Computed values

HSE06 run on ScAl7N8 in Cm, vanadium (V, which isn't a vacancy) on Sc's site, an ordered alloy, with the pure elements as reservoirs (remark: a hybrid suits this metal reservoir poorly; not checked against measurements) finished: formation energy (E_F = E_g/2) = 1.18 eV, most stable charge state with the Fermi level at midgap = 0.00 e, formation energy in the +2 charge state with the Fermi level at the valence band maximum = -3.04 eV, formation energy in the +1 charge state with the Fermi level at the valence band maximum = -1.42 eV, formation energy in the 0 charge state with the Fermi level at the valence band maximum = 1.18 eV, formation energy in the -1 charge state with the Fermi level at the valence band maximum = 6.10 eV
r²SCAN + T-matrix and Boltzmann transport run on m-hafnium oxide, interstitial arsenic, charge state +3, free-carrier scattering neglected, defect concentration 1 × 10²⁰ cm⁻³, T = 300 K, RTA (remark: this method missed its lab check on dopants that give free carriers; the defect's scattering is probably a little low; the host's anharmonic force constants fit less well than usual) finished: phonon frequency at 50% cumulative lattice thermal conductivity = 2.0 THz, Λ_ph at 50% cumulative κ_ph = 42 nm
r²SCAN+rVV10//rev-vdW-DF2 run on dissociation of SiI2* into SiI* and I* on the Si-terminated NbSi2(10-12) surface precovered with 15.6 Si atoms/nm², surface cell area 1.53 nm² (remark: not checked against measurements; the surface itself rearranges; the layer rearranges into a lower form than its reference; an adsorbed state may be short-lived; the layer has a lower arrangement that the search missed; the layer is metastable) finished: reaction energy for separately adsorbed reactants and products = -0.59 eV
harmonic transition-state theory on RPBE//rev-vdW-DF2 run on reaction (Cp)* → cyclo[CCHCHCHCH]* + H* on Si-terminated NiSi2(111) precovered with 7.8 O per nm², surface cell area 1.15 nm² (remark: the surface itself rearranges; the layer rearranges into a lower form than its reference; the layer has a lower arrangement that the search missed; counts from the reactant's rearranged layer; the search may have missed a lower arrangement of the layer; may include a further rebuilding of the surface; may be too fast, as any rise to the separated fragments isn't counted) finished: 200 °C forward rate constant, log10(k/s⁻¹) = -2.0, 300 °C forward rate constant, log10(k/s⁻¹) = 0.7, 400 °C forward rate constant, log10(k/s⁻¹) = 2.6
PBE0-D3(BJ)//ωB97X-D3(BJ) run on the gas-phase dissociative ionization e⁻ + Ti(NHMe)(NMe2)3 → Ti(NHMe)(NMe2)2⁺ + NMe2 + 2 e⁻ (remark: not checked against measurements) finished: 0 K thermochemical threshold energy = 8.90 eV
optB88-vdW//rev-vdW-DF2 run on reaction MoCp(CO)2(NO)* → Mo(CO)2(NO)* + (Cp)* on Mo(321) precovered with 10.8 NH per nm², surface cell area 1.67 nm² (remark: the same calculation in rev-vdW-DF2 missed its lab check on clean surfaces' barriers; the barrier may be far too high, as the path may not begin at the reactant's lowest pose; only an estimate, as no saddle converged) finished: energy of the activated complex relative to the reactant in the gas phase = 0.49 eV
HSE06 ΔSCF on r²SCAN geometries run on amorphous gallium-zinc oxide (1:1 Ga:Zn), O atom (neighbours Ga at 1.85 Å (which has 4 O), Ga at 2.00 Å (6 O), Zn at 2.04 Å (4 O), Zn at 2.18 Å (3 O); 2.87 Å from the defect) at an O vacancy (charge 0; the missing O was bonded to 1 Ga and 2 Zn; nearest metals Zn at 1.4 Å, Ga at 1.7 Å, Zn at 1.9 Å, Ga at 3.1 Å and Ga at 3.4 Å) (remark: not checked against measurements; a learned potential made the glass) finished: O 1s core-level shift (CLS) from the mean O binding energy in the pristine film = 0.14 eV
HSE06 ΔSCF on r²SCAN+rVV10 geometries run on surface-hydroxylated m-ZrO2(-111) (4.5 OH_br/nm²), C atom (bonded to 2 H and 2 C; one of 2 alike) of intact adsorbed butanal, areal coverage of 0.75 per square nanometer (remark: not checked against measurements; a bond of the surface opens) finished: core-level C 1s binding-energy shift (relative to C bonded to 2 H and 2 C in gaseous butanal, a mean over 2 such atoms) = -1.32 eV